Relaxed structures from a DFT study of these cases:
- the Rh-F pair (Rh on Cu's site and F on Cu's site) in Cu (Fm-3m); 108-site supercell
- Rh on Cu's site in Cu (Fm-3m); 108-site supercell
- F on Cu's site in Cu (Fm-3m); 108-site supercell

They can include metastable forms, forms that only their symmetry keeps from distorting, and reference structures, such as a clean host or a free molecule. Many lattices were held, and may come from another functional. Learned potentials proposed many of the starting structures, and made any amorphous part.

A supercell with Rh in place of Cu and F in place of Cu (106 Cu, 1 F and 1 Rh atoms), relaxed in r2SCAN:
108
Lattice="0 0 10.7158 10.7158 0 0 0 10.7158 0" pbc="T T T"
Cu 1.757 1.79 0.002
Cu 8.943 1.814 0
Cu 0.001 3.589 0.002
Cu 3.528 3.645 0.004
Cu 7.149 3.571 0
Cu 1.771 5.374 0.002
Cu 5.364 5.361 0
Cu 8.937 5.367 0.001
Cu 3.563 7.14 0.001
Cu 7.149 7.144 0
Cu 10.711 7.152 0.002
Cu 1.776 8.923 0.002
Cu 5.344 8.912 -0.001
Cu 8.933 8.928 0.001
Cu 3.554 10.669 0.002
Cu 10.712 10.713 0.002
Cu 8.949 0.003 1.812
Cu 0.002 1.791 1.797
Cu 3.543 1.784 1.843
Cu 7.153 1.807 1.822
Cu 1.781 3.575 1.793
Cu 5.368 3.604 1.818
Cu 8.933 3.579 1.792
Cu 3.57 5.364 1.798
Cu 7.149 5.356 1.784
Cu 10.714 5.361 1.792
Cu 1.781 7.143 1.792
Cu 5.357 7.138 1.792
Cu 8.932 7.139 1.791
Cu 0.001 8.926 1.794
Cu 3.566 8.921 1.798
Cu 7.146 8.906 1.81
Cu 1.783 10.714 1.787
Cu 5.35 10.686 1.842
Cu 1.78 1.788 3.583
Cu 5.363 1.79 3.579
Cu 8.948 1.791 3.591
Cu 0.001 3.579 3.577
Cu 3.572 3.581 3.577
Cu 7.15 3.578 3.581
Cu 1.781 5.361 3.575
Cu 5.358 5.369 3.585
Cu 8.934 5.36 3.575
Cu 0.001 7.141 3.576
Cu 3.565 7.14 3.577
Cu 7.15 7.135 3.577
Cu 1.78 8.924 3.576
Cu 5.357 8.907 3.594
Cu 8.937 8.922 3.58
Cu 0.005 10.712 3.578
Cu 3.568 10.707 3.584
Cu 7.152 10.713 3.58
Cu 0.012 1.79 5.358
Cu 3.569 1.791 5.358
Cu 7.155 1.789 5.357
Cu 1.785 3.58 5.357
Cu 5.358 3.579 5.357
Cu 8.936 3.58 5.357
Cu 0.002 5.362 5.358
Cu 3.565 5.36 5.358
Cu 7.151 5.358 5.357
Cu 1.78 7.141 5.358
Cu 5.357 7.134 5.358
Cu 8.938 7.139 5.358
Cu 0.002 8.921 5.358
Cu 3.563 8.921 5.357
Cu 7.152 8.922 5.357
Cu 1.784 10.71 5.357
Cu 5.359 10.709 5.357
Cu 8.937 10.712 5.357
Cu 1.778 1.789 7.132
Cu 5.363 1.789 7.134
Cu 8.95 1.792 7.124
Cu 0.001 3.581 7.14
Cu 3.571 3.581 7.138
Cu 7.151 3.577 7.134
Cu 1.781 5.361 7.142
Cu 5.358 5.367 7.131
Cu 8.935 5.361 7.141
Cu 0.002 7.14 7.141
Cu 3.565 7.14 7.139
Cu 7.15 7.134 7.137
Cu 1.779 8.923 7.14
Cu 5.356 8.907 7.12
Cu 8.938 8.921 7.135
Cu 0.006 10.711 7.137
Cu 3.566 10.705 7.129
Cu 7.153 10.713 7.134
Cu 8.952 0.002 8.904
Cu 0.004 1.792 8.921
Cu 3.532 1.782 8.863
Cu 7.159 1.805 8.891
Cu 1.78 3.577 8.926
Cu 5.37 3.603 8.896
Cu 8.934 3.58 8.925
Cu 3.57 5.363 8.919
Cu 7.15 5.356 8.932
Cu 10.714 5.362 8.927
Cu 1.782 7.143 8.927
Cu 5.357 7.137 8.922
Cu 8.932 7.138 8.926
Cu 0.001 8.924 8.925
Cu 3.565 8.921 8.918
Cu 7.148 8.905 8.903
Cu 1.78 10.711 8.931
Cu 5.352 10.681 8.869
Rh 7.122 0.029 10.715
F 4.802 1.875 10.668

A supercell with Rh in place of Cu and F in place of Cu (106 Cu, 1 F and 1 Rh atoms), relaxed in r2SCAN:
108
Lattice="0 0 10.7158 10.7158 0 0 0 10.7158 0" pbc="T T T"
Cu 1.785 1.787 0.008
Cu 5.316 1.802 0.025
Cu 8.97 1.803 0.019
Cu 0.008 3.576 0.005
Cu 3.563 3.575 0.005
Cu 7.147 3.586 0.028
Cu 1.786 5.356 0.004
Cu 5.359 5.359 0.004
Cu 8.928 5.359 0.003
Cu 0.007 7.135 0.004
Cu 3.565 7.135 0.004
Cu 7.144 7.147 0.003
Cu 1.785 8.924 0.005
Cu 5.332 8.906 0.002
Cu 8.958 8.906 0
Cu 0.006 10.713 0.005
Cu 3.565 10.712 0.004
Cu 8.956 0.001 1.809
Cu 0.02 1.79 1.805
Cu 3.551 1.79 1.806
Cu 7.143 1.808 1.8
Cu 1.786 3.579 1.791
Cu 5.35 3.58 1.792
Cu 8.938 3.579 1.793
Cu 0.004 5.361 1.79
Cu 3.567 5.361 1.79
Cu 7.144 5.372 1.796
Cu 1.786 7.14 1.793
Cu 5.35 7.141 1.789
Cu 8.937 7.14 1.789
Cu 0.01 8.923 1.793
Cu 3.561 8.923 1.792
Cu 7.145 8.926 1.791
Cu 1.785 10.712 1.792
Cu 5.331 10.714 1.809
Cu 1.786 1.789 3.584
Cu 5.349 1.79 3.576
Cu 8.939 1.79 3.576
Cu 0.005 3.579 3.574
Cu 3.567 3.579 3.574
Cu 7.144 3.586 3.573
Cu 1.786 5.361 3.575
Cu 5.352 5.362 3.571
Cu 8.936 5.362 3.571
Cu 0.006 7.141 3.574
Cu 3.567 7.141 3.574
Cu 7.144 7.151 3.566
Cu 1.786 8.923 3.575
Cu 5.351 8.926 3.575
Cu 8.938 8.926 3.575
Cu 0.007 10.712 3.58
Cu 3.565 10.712 3.58
Cu 7.144 10.713 3.569
Cu 7.145 1.787 5.341
Cu 7.144 5.374 5.342
Cu 7.144 8.92 5.345
Cu 0.01 1.788 5.352
Cu 3.562 1.788 5.353
Cu 1.786 3.578 5.359
Cu 5.351 3.576 5.353
Cu 8.938 3.575 5.352
Cu 0.003 5.361 5.354
Cu 3.569 5.361 5.355
Cu 1.786 7.141 5.354
Cu 5.352 7.145 5.354
Cu 8.936 7.145 5.353
Cu 0.005 8.925 5.354
Cu 3.567 8.925 5.354
Cu 1.785 10.712 5.359
Cu 5.36 10.711 5.356
Cu 8.928 10.713 5.357
Cu 1.785 1.79 7.141
Cu 5.32 1.776 7.111
Cu 8.966 1.778 7.116
Cu 0 3.576 7.142
Cu 3.571 3.575 7.143
Cu 7.148 3.633 7.087
Cu 1.785 5.357 7.138
Cu 5.35 5.363 7.141
Cu 8.939 5.364 7.141
Cu 0.005 7.141 7.137
Cu 3.567 7.141 7.137
Cu 7.144 7.142 7.131
Cu 1.786 8.924 7.136
Cu 5.349 8.923 7.136
Cu 8.939 8.923 7.136
Cu 0.009 10.71 7.14
Cu 3.562 10.71 7.141
Cu 7.145 10.685 7.13
F 7.102 2.068 8.591
Cu 0.003 1.787 8.931
Cu 3.566 1.786 8.931
Cu 1.785 3.576 8.927
Cu 5.326 3.6 8.941
Cu 8.961 3.599 8.94
Cu 0.01 5.364 8.928
Cu 3.563 5.363 8.928
Cu 7.144 5.371 8.93
Cu 1.787 7.132 8.927
Cu 5.35 7.14 8.926
Cu 8.939 7.139 8.926
Cu 0.021 8.91 8.926
Cu 3.551 8.909 8.927
Cu 7.145 8.914 8.908
Cu 1.785 10.708 8.929
Cu 5.311 10.689 8.916
Cu 8.974 10.695 8.915
Rh 7.144 0.022 10.692

A supercell with Rh in place of Cu and F in place of Cu (106 Cu, 1 F and 1 Rh atoms), relaxed in r2SCAN:
108
Lattice="0 0 10.7158 10.7158 0 0 0 10.7158 0" pbc="T T T"
Rh 7.146 0 0.002
Cu 10.696 0 0.001
Cu 1.756 1.835 0.004
Cu 5.349 1.81 0.002
Cu 8.949 1.821 0.002
Cu 3.574 3.577 0.001
Cu 7.153 3.585 0.003
Cu 10.714 3.59 0
Cu 1.787 5.358 -0.001
Cu 5.362 5.358 0.002
Cu 8.936 5.358 0.002
Cu 3.574 7.139 0.001
Cu 7.153 7.13 0.003
Cu 10.714 7.126 0
Cu 1.756 8.881 0.004
Cu 5.349 8.906 0.002
Cu 8.949 8.895 0.002
Cu 1.768 0 1.829
Cu 5.346 0 1.812
Cu 8.95 0 1.822
Cu 0.004 1.789 1.792
Cu 3.578 1.811 1.816
Cu 7.144 1.811 1.814
Cu 1.791 3.576 1.793
Cu 5.355 3.577 1.79
Cu 8.934 3.583 1.797
Cu 0.006 5.358 1.792
Cu 3.572 5.358 1.792
Cu 7.142 5.358 1.793
Cu 1.791 7.14 1.793
Cu 5.355 7.139 1.79
Cu 8.934 7.133 1.797
Cu 0.004 8.927 1.792
Cu 3.578 8.905 1.816
Cu 7.144 8.905 1.814
Cu -0.001 0 3.589
Cu 3.576 0 3.58
Cu 7.154 0 3.588
Cu 1.79 1.793 3.576
Cu 5.357 1.788 3.582
Cu 8.934 1.796 3.582
Cu 0.003 3.577 3.574
Cu 3.572 3.585 3.587
Cu 7.143 3.58 3.581
Cu 1.788 5.358 3.573
Cu 5.356 5.358 3.577
Cu 8.933 5.358 3.578
Cu 0.003 7.139 3.574
Cu 3.572 7.131 3.587
Cu 7.143 7.136 3.581
Cu 1.79 8.923 3.576
Cu 5.357 8.928 3.582
Cu 8.934 8.92 3.582
Cu 1.785 0 5.358
Cu 5.364 0 5.362
Cu 8.936 0 5.358
Cu 0.003 1.795 5.354
Cu 3.57 1.792 5.359
Cu 7.143 1.793 5.359
Cu 1.785 3.576 5.355
Cu 5.357 3.576 5.36
Cu 8.932 3.582 5.355
Cu 0.001 5.358 5.354
Cu 3.57 5.358 5.36
Cu 7.144 5.358 5.357
Cu 1.785 7.14 5.355
Cu 5.357 7.14 5.36
Cu 8.932 7.134 5.355
Cu 0.003 8.921 5.354
Cu 3.57 8.924 5.359
Cu 7.143 8.923 5.359
Cu 3.572 0 7.135
Cu 7.156 0 7.132
Cu 10.71 0 7.124
Cu 1.784 1.796 7.136
Cu 5.356 1.788 7.138
Cu 8.932 1.798 7.132
Cu 3.569 3.584 7.132
Cu 7.142 3.581 7.136
Cu 10.714 3.579 7.136
Cu 1.783 5.358 7.138
Cu 5.355 5.358 7.142
Cu 8.93 5.358 7.134
Cu 3.569 7.132 7.132
Cu 7.142 7.135 7.136
Cu 10.714 7.137 7.136
Cu 1.784 8.92 7.136
Cu 5.356 8.927 7.138
Cu 8.932 8.917 7.132
Cu 1.74 0 8.87
Cu 5.356 0 8.901
Cu 8.95 0 8.897
Cu 3.578 1.819 8.898
Cu 7.145 1.813 8.905
Cu 10.713 1.796 8.924
Cu 1.785 3.577 8.921
Cu 5.355 3.579 8.93
Cu 8.931 3.585 8.92
Cu 0.002 5.358 8.921
Cu 3.569 5.358 8.924
Cu 7.14 5.358 8.926
Cu 1.785 7.138 8.921
Cu 5.355 7.137 8.93
Cu 8.931 7.131 8.92
Cu 3.578 8.897 8.898
Cu 7.145 8.903 8.905
Cu 10.713 8.92 8.924
F 3.127 0 10.598

A supercell with Rh in place of Cu and F in place of Cu (106 Cu, 1 F and 1 Rh atoms), relaxed in r2SCAN:
108
Lattice="0 0 10.7158 10.7158 0 0 0 10.7158 0" pbc="T T T"
Cu 0.008 0.001 0
Cu 1.796 1.789 0.008
Cu 5.329 1.809 0.008
Cu 0.009 3.578 -0.001
Cu 3.563 3.581 0
Cu 7.144 3.583 0.004
Cu 1.786 5.358 0.001
Cu 5.351 5.361 0.003
Cu 8.935 5.371 0.012
Cu 0.011 7.137 0.002
Cu 3.564 7.138 0.003
Cu 7.141 7.141 0.003
Cu 1.789 8.927 0.002
Cu 5.333 8.907 0.001
Cu 8.955 8.897 0.012
Cu 3.566 10.714 -0.001
Cu 0.014 1.791 1.787
Cu 3.569 1.792 1.792
Cu 7.14 1.81 1.806
Cu 1.786 3.578 1.788
Cu 5.35 3.584 1.791
Cu 8.938 3.582 1.788
Cu 0.008 5.358 1.789
Cu 3.567 5.361 1.79
Cu 7.141 5.361 1.788
Cu 1.79 7.14 1.79
Cu 5.349 7.138 1.792
Cu 8.937 7.138 1.794
Cu 0.014 8.924 1.792
Cu 3.565 8.922 1.791
Cu 7.14 8.904 1.809
Cu 1.788 10.714 1.787
Cu 5.333 10.711 1.808
Cu 8.957 10.712 1.806
Cu 0.011 0.003 3.576
Cu 1.796 1.79 3.564
Cu 5.344 1.791 3.571
Cu 8.942 1.79 3.573
Cu 0.006 3.572 3.573
Cu 3.566 3.578 3.575
Cu 7.146 3.585 3.573
Cu 1.786 5.358 3.573
Cu 5.35 5.36 3.574
Cu 8.936 5.367 3.564
Cu 0.007 7.14 3.575
Cu 3.567 7.14 3.573
Cu 7.143 7.137 3.578
Cu 1.787 8.923 3.573
Cu 5.35 8.923 3.58
Cu 8.938 8.915 3.57
Cu 3.564 10.713 3.577
Cu 7.145 10.71 3.569
Cu 0.023 1.789 5.348
Cu 7.107 1.793 5.306
Cu 8.943 3.601 5.335
Cu 8.948 10.687 5.33
Cu 1.785 0 5.357
Cu 3.565 1.791 5.354
Cu 1.782 3.575 5.36
Cu 5.351 3.579 5.359
Cu 0.006 5.355 5.361
Cu 3.565 5.358 5.356
Cu 7.146 5.36 5.354
Cu 1.784 7.139 5.356
Cu 5.352 7.139 5.355
Cu 8.938 7.139 5.355
Cu 0.009 8.926 5.359
Cu 3.566 8.923 5.355
Cu 7.147 8.924 5.355
Cu 5.351 10.714 5.36
F 8.548 1.723 6.996
Cu 1.777 1.791 7.142
Cu 5.336 1.794 7.138
Cu 0.01 3.579 7.143
Cu 3.564 3.58 7.142
Cu 7.121 3.622 7.144
Cu 1.794 5.366 7.142
Cu 5.342 5.368 7.141
Cu 8.94 5.356 7.143
Cu 0.01 7.139 7.142
Cu 3.571 7.14 7.143
Cu 7.143 7.136 7.137
Cu 1.798 8.914 7.141
Cu 5.344 8.917 7.137
Cu 8.943 8.922 7.137
Cu 0.027 10.704 7.14
Cu 3.561 10.713 7.137
Cu 7.113 10.668 7.151
Cu 1.782 0.001 8.928
Cu 5.333 0.005 8.908
Cu 0.013 1.792 8.929
Cu 3.562 1.793 8.93
Cu 7.123 1.826 8.94
Cu 1.782 3.574 8.926
Cu 5.348 3.581 8.925
Cu 8.94 3.601 8.946
Cu 0.006 5.356 8.925
Cu 3.565 5.358 8.931
Cu 7.144 5.361 8.934
Cu 1.786 7.139 8.93
Cu 5.351 7.137 8.929
Cu 8.939 7.136 8.93
Cu 0.012 8.922 8.924
Cu 3.563 8.925 8.928
Cu 7.15 8.902 8.911
Cu 8.972 10.692 8.929
Rh 7.151 0.005 10.713
Cu 8.957 1.811 10.707
